EuPuF6 in Fm-3m
functional: r2SCAN meta-GGA
local magnetic moment on Eu: 6.30 μB
local magnetic moment on Pu: 3.97 μB

Li₂YPuS₄ (lithium yttrium plutonium sulfide) in P2/m
functional: r2SCAN meta-GGA
local magnetic moment on Pu: 4.69 μB

BaPd₃Rh₄O₁₂ (barium palladium rhodium oxide) in Im3̄
functional: r2SCAN meta-GGA
local magnetic moment on Pd: 0.15 μB
local magnetic moment on Rh: 0.15 μB
local magnetic moment on O: 0.08 μB

F₅Li₂MoO in Cm
functional: r2SCAN+U
local magnetic moment on Mo: 0.46 μB
local magnetic moment on O: -0.10 μB